NbV3C2 (space group Imma) / DFT (r2SCAN) / plasma energy 3.77 eV / RMS Fermi velocity 3.17 ×10⁵ m/s / resistivity–mean free path product (ρλ) 11.5 ×10⁻¹⁶ Ω m² / minimum unscreened plasma frequency 3.63 eV / largest principal value of ω_p 3.87 eV / ρ_0λ along the best axis 11.0 ×10⁻¹⁶ Ω m²